Crystal & Space group & Theory & μ0M [T] & Electron spin polarisation at εF [%] \\
\hline
V2CrMn & F-43m & DFT (r2SCAN) & 0.083 & -34 \\
TaFeNiIr & Pmmm & DFT (r2SCAN) & 0.41 & -69 \\